DFT results

Y2Au3Ga4Al (C222), Zn substituting for Ga (site 3 of 3), 1 in 12
functional: vdW-DF-C09
remark: doubtful: it includes the strain energy of another functional's geometry
ΔE_sub: 0.28 eV

La2Pd6In intermetallic (P-3m1), (10-11)-oriented surface, 7.7 Å film
functional: hybrid DFT (HSE06)
near-Fermi-level density of states (DOS, window half-width ≈ 0.2 eV): 0.320 states/eV per atom

As1 Cu1 Se2 (Pna21), (100)-oriented surface, 3.8 Å film
functional: HISS
electron affinity (EA): 4.27 eV

hafnium nickel selenide Hf6NiSe2 (P-62m), (10-10)-oriented surface, 19.0 Å film
functional: r2SCAN-L
near-Fermi-level density of states (DOS, window half-width ≈ 0.2 eV): 0.766 states/eV per atom

Cd5 S1 Te4 (Cm), P_Te (site 4 of 4), 1 in 12
functional: PBEsol+D3(BJ)
ΔE_sub: 1.10 eV

NiAl6 intermetallic (R-3), neutral Vac_Al, 63-atom cell, Ni-rich
functional: DFT (PBEsol)
formation enthalpy: 0.60 eV

Ge1 S1 Sn1 Te1 (Pm), isolated sheet, 2 layers
functional: rVV10
cleavage energy Ecl: 0.62 J/m2

Cd1 Se1 Te5 Zn5 (Cm), neutral Vac_Te (site 2 of 5), 36-atom cell, from the pure elements
functional: WC
remark: doubtful: it includes the strain energy of another functional's geometry
formation enthalpy: 2.85 eV

FePd7 intermetallic (Fm-3m)
functional: PBEsol+DMFT
maximum dynamically screened moment of a d shell in the paramagnetic state: 3.173 Bohr magnetons
maximum equal-time d-shell moment: 3.261 Bohr magnetons

PdBiSe (P3m1), neutral Se-on-Pd antisite, 27-atom cell
functional: hybrid DFT (HSE06)
near-Fermi-level density of states (DOS, window half-width ≈ 0.4 eV): 0.358 states/eV per atom

thallium mercury selenide Tl2Hg3Se4 (C2/c), P_Se (site 1 of 2), 1 in 16
functional: r2SCAN+D3(BJ)
ΔE_sub: 1.82 eV

As1 Ge1 P1 Zn1 (I212121), Si_P, 1 in 8
functional: r2SCAN+SOC
calculated largest gap near EF: 0.880 eV
calculated HOMO-LUMO gap: 0.000 eV

LiYS2 (I41/amd), (001) surface, 11.0 Å film
functional: r2SCAN+rVV10
γ_surf: 0.67 J/m2

As2 Se5 (Fdd2)
functional: DFT (PBEsol)
lattice constant a: 11.75 Å
lattice constant b: 29.69 Å

HfTaAl4 (F-43m), neutral Hf vacancy, 48-atom cell, from the pure elements
functional: optPBE-vdW
formation enthalpy: 2.37 eV

Cd3 S3 Te2 Zn2 (Cm), (010)-oriented surface, 8.3 Å film
functional: hybrid DFT (HSE06)
avg. NN distance rNN: 2.446 Å
slab thickness between the outermost nuclei: 7.279 Å
shortest interatomic contact: 2.273 Å

scandium bismuth oxide ScBiO3 (P21/c), (001)-oriented surface, 3.8 Å film
functional: HISS
electron affinity (EA): 1.45 eV

TaNbS4 (P2/m)
functional: PBEsol+DMFT
calculated electronic band gap: 0.00 eV

lead telluride PbTe2 (Pnnm), (001)-oriented surface, 4.7 Å film
functional: PET-OMat-S (machine-learned potential)
γ_surf: 0.14 J/m2

Sn3GeSi6 (Cm), neutral Si vacancy (site 4 of 6), 30-atom cell, from the pure elements
functional: DFT (PBEsol)
remark: doubtful
formation enthalpy: 1.24 eV

TlSe-type InGaSe2, neutral He_i, 32-atom cell
functional: TM
near-Fermi-level density of states (DOS, window half-width ≈ 0.4 eV): 0.132 states/eV per atom

MgSc5Ir4 intermetallic (P4/mmm), (110)-oriented surface, 4.4 Å film
functional: hybrid DFT (HSE06)
calculated electronic band gap: 0.00 eV

Cd2 Pb4 Se5 Te1 (P-3m1)
functional: DFT (PBEsol)
remark: without LO-TO splitting
highest phonon wavenumber at q = 0 (without LO–TO splitting): 152 cm^-1

magnesium gallium telluride MgGa2Te4 (I-42m), (101)-oriented surface, 16.1 Å film
functional: DFT (r2SCAN)
ionisation energy: 5.61 eV